With r2SCAN+rVV10, we obtain for a C atom (bonded to H, 2 C and Ti; one of 10 alike) of gaseous bis(cyclopentadienyl)dimethyltitanium (TiCp2Me2) (isolated molecule) a bond distance R(C–H) of 1.08 Å, a smallest bond length d(C–C) of 1.41 Å, a length of the longest carbon–carbon bond of 1.42 Å and a bond distance R(C–Ti) of 2.38 Å.
Calculations on a C atom (bonded to H, O and 2 C) of gaseous isopropoxodimethylindium (InMe2(OiPr)) (isolated molecule) with r2SCAN+rVV10 yield a bond distance R(C–H) of 1.11 Å, a bond distance R(C–O) of 1.41 Å and a C–C bond length of 1.52 Å.
Calculations on a C atom (bonded to 3 H and C; one of 3 alike) of intact adsorbed NEt3 on a-HfO₂ (6.7 OH/nm²) (coverage 0.84 per nm²) with r2SCAN+rVV10 (remark: one small patch, and a learned potential made the glass) yield a bond distance R(C–H) of 1.09 Å, a C–C bond length of 1.52 Å and a vertical offset Δz from the highest non-H atom of the pre-adsorption surface of 0.4 Å.
Calculations on a C atom (bonded to H and 2 C; one of 2 alike) of intact adsorbed MgCp2 on bare Mo(110) (coverage 0.89 per nm²) with r2SCAN+rVV10 (remark: partly dissociated, with a bond stretched by over 18%) yield a bond distance R(C–H) of 1.08 Å, a smallest bond length d(C–C) of 1.38 Å, a length of the longest carbon–carbon bond of 1.43 Å and a vertical offset Δz from the highest non-H atom of the pre-adsorption surface of 3.4 Å.
With r2SCAN+rVV10, we obtain for a C atom (in C2H6NSi; bonded to 2 H, N and Si) of the adsorbed product of the step O-SiH(NMe2)2* → O-SiH(NMeCH2)* + HNMe2 (earlier: SiH(NMe2)3 binds at O-H and loses NMe2 as HNMe2) on OH-terminated α-cristobalite SiO₂(101) bearing 4.9 single Si–OH groups per square nanometer (coverage 0.61 per nm²) (remark: the product may have lower forms) a bond distance R(C–H) of 1.09 Å, a bond distance R(C–N) of 1.53 Å, a bond distance R(C–Si) of 1.82 Å and a vertical offset Δz from the highest non-H atom of the pre-adsorption surface of 2.4 Å.
Calculations on a C atom (bonded to 3 H and C; one of 2 alike) of intact adsorbed 3-hexyne on clean (0001) surface of ruthenium (coverage 0.99 per nm²) with r2SCAN+rVV10 yield a bond distance R(C–H) of 1.09 Å, a C–C bond length of 1.53 Å and a vertical offset Δz from the highest non-H atom of the pre-adsorption surface of 3.4 Å.
With r2SCAN+rVV10, we obtain for a C atom (bonded to 2 H, C and N; one of 2 alike) of intact adsorbed trimethyl(pyrrolidino)silane on a-Al₂O₃ (7.2 OH/nm²) (coverage 0.90 per nm²) (remark: one small patch, and a learned potential made the glass; the surface is metastable, as it has a lower form; a bond of the surface opens) a bond distance R(C–H) of 1.09 Å, a C–C bond length of 1.52 Å, a bond distance R(C–N) of 1.53 Å and a vertical offset Δz from the highest non-H atom of the pre-adsorption surface of 0.7 Å.
Calculations on a C atom (in CH3; bonded to 3 H, and to O of the surface) of reacted AlMeCl2 (split into AlCl2 (on Ir and O) and CH3 (on O)) on (2×2)-O_fcc/Ir(111) at θ_O = 0.25 (coverage 0.98 per nm²) with r2SCAN+rVV10 (remark: other products may be lower) yield a bond distance R(C–H) of 1.09 Å, a C(adsorbate)-O(surface) bond distance of 1.43 Å and a vertical offset Δz from the highest non-H atom of the pre-adsorption surface of 1.8 Å.
With r2SCAN+rVV10, we obtain for a C atom (bonded to 3 H and C; one of 4 alike) of gaseous tetrakis(ethylmethylamido)hafnium (Hf(NEtMe)4) (isolated molecule) a bond distance R(C–H) of 1.09 Å and a C–C bond length of 1.52 Å.
Calculations on a C atom (bonded to H and 3 C; one of 3 alike) of gaseous triisobutylaluminium (Al(iBu)3) (isolated molecule) with r2SCAN+rVV10 yield a bond distance R(C–H) of 1.10 Å, a smallest bond length d(C–C) of 1.53 Å and a length of the longest carbon–carbon bond of 1.54 Å.
Calculations on a C atom (in C2H6In; bonded to 3 H and In; one of 2 alike) of reacted InMe3 (split into C2H6In (on Ge and O) and CH3 (on Si)) on (OH + H)/Si₀.₅Ge₀.₅(100) (Si–OH and Ge–H on each dimer, alternate sides of the row) (coverage 0.82 per nm²) with r2SCAN+rVV10 (remark: one random arrangement of the alloy; other products may be lower) yield a bond distance R(C–H) of 1.09 Å, a bond distance R(C–In) of 2.18 Å and a vertical offset Δz from the highest non-H atom of the pre-adsorption surface of 1.7 Å.
Calculations on a C atom (bonded to 2 H, O and C) of intact adsorbed BuOH on clean (100)-oriented TiN surface (coverage 0.86 per nm²) with r2SCAN+rVV10 yield a bond distance R(C–H) of 1.10 Å, a bond distance R(C–O) of 1.44 Å, a C–C bond length of 1.51 Å and a vertical offset Δz from the highest non-H atom of the pre-adsorption surface of 3.1 Å.
Calculations on a C atom (bonded to 3 H and C; C-C 1.52 Å; one of 2 alike) of gaseous N,N'-diisopropylacetamidine (HiPr-amd) (isolated molecule) with r2SCAN+rVV10 yield a bond distance R(C–H) of 1.09 Å.
With r2SCAN+rVV10, we obtain for a C atom (bonded to 2 H, C and Ga; one of 3 alike) of intact adsorbed GaEt3 on clean (111) surface of copper (coverage 1.14 per nm²) a bond distance R(C–H) of 1.10 Å, a C–C bond length of 1.52 Å, a bond distance R(C–Ga) of 2.02 Å and a vertical offset Δz from the highest non-H atom of the pre-adsorption surface of 2.9 Å.
Calculations on a C atom (in C13H17HfO; bonded to H, 2 C and Hf; one of 8 alike) of the adsorbed product of the step Si-H* + Hf(MeCp)2Me(OMe) → Si-Hf(MeCp)2(OMe)* + CH4 on Si(100)-(2×1):H with H–Si–Si–H dimers (coverage 0.85 per nm²) with r2SCAN+rVV10 (remark: the product may have lower forms) yield a bond distance R(C–H) of 1.08 Å, a smallest bond length d(C–C) of 1.40 Å, a length of the longest carbon–carbon bond of 1.43 Å, a bond distance R(C–Hf) of 2.50 Å and a vertical offset Δz from the highest non-H atom of the pre-adsorption surface of 3.3 Å.
With r2SCAN+rVV10, we obtain for a C atom (bonded to H, 2 C and Ru; C-C 1.42 to 1.43 Å, C-Ru 2.22 Å; one of 3 alike) of intact adsorbed Ru(EtCp)2 on clean (110)-oriented RuAl surface (coverage 1.00 per nm²) (remark: partly dissociated, with a bond stretched by over 18%; at best metastable, as a reacted form is lower) a bond distance R(C–H) of 1.08 Å and a vertical offset Δz from the highest non-H atom of the pre-adsorption surface of 4.2 Å.
With r2SCAN+rVV10, we obtain for a C atom (in C4H10Ga; bonded to 2 H, C and Ga; C-C 1.53 Å, C-Ga 1.96 Å) of reacted GaEt3 (split into C4H10Ga (on O) and C2H5 (on Ga)) on bare amorphous InGaZnO4 (coverage 0.86 per nm²) (remark: one small patch, and a learned potential made the glass; other products may be lower) a bond distance R(C–H) of 1.09 Å and a vertical offset Δz from the highest non-H atom of the pre-adsorption surface of 1.4 Å.
Calculations on a C atom (bonded to 3 H and C; one of 8 alike) of gaseous tetrakis(diethylamido)titanium (Ti(NEt2)4) (isolated molecule) with r2SCAN+rVV10 yield a bond distance R(C–H) of 1.09 Å and a C–C bond length of 1.53 Å.
With r2SCAN+rVV10, we obtain for a C atom (bonded to 2 H and 2 C; one of 2 alike) of gaseous pyrrolidine (isolated molecule) a bond distance R(C–H) of 1.09 Å, a smallest bond length d(C–C) of 1.54 Å and a length of the longest carbon–carbon bond of 1.55 Å.
Calculations on a C atom (in C7H12NOZr; bonded to H, 2 C and Zr; one of 5 alike) of the adsorbed product of the step O-Zr(C5H5)(NMe2)2* + H2O → O-Zr(C5H5)(NMe2)(OH)* + HNMe2 (earlier: ZrCp(NMe2)3 binds at O-H and loses NMe2 as HNMe2) on hydroxylated (1̄11) surface of monoclinic ZrO₂ with 4.5 bridging OH groups per nm² (coverage 0.75 per nm²) with r2SCAN+rVV10 (remark: the product may have lower forms) yield a bond distance R(C–H) of 1.08 Å, a smallest bond length d(C–C) of 1.41 Å, a length of the longest carbon–carbon bond of 1.42 Å, a bond distance R(C–Zr) of 2.58 Å and a vertical offset Δz from the highest non-H atom of the pre-adsorption surface of 3.6 Å.
Calculations on a C atom (in C2H5O; bonded to 2 H, O and C) of reacted EtOH (split into C2H5O (on Al) and H (on N)) on clean (101̄0)-oriented AlN surface (coverage 1.08 per nm²) with r2SCAN+rVV10 (remark: other products may be lower) yield a bond distance R(C–H) of 1.10 Å, a bond distance R(C–O) of 1.40 Å, a C–C bond length of 1.53 Å and a vertical offset Δz from the highest non-H atom of the pre-adsorption surface of 2.6 Å.
With r2SCAN+rVV10, we obtain for a C atom (bonded to 3 H and C) of gaseous acetonitrile (MeCN) (isolated molecule) a bond distance R(C–H) of 1.09 Å and a C–C bond length of 1.45 Å.